Simulation summary

We ran SCAN on monoclinic rubidium germanium triiodide (RbGeI₃) [#11] (remark: doubtful: it includes the strain energy of another functional's geometry) and found that its formation energy per atom is -1.0 eV per atom.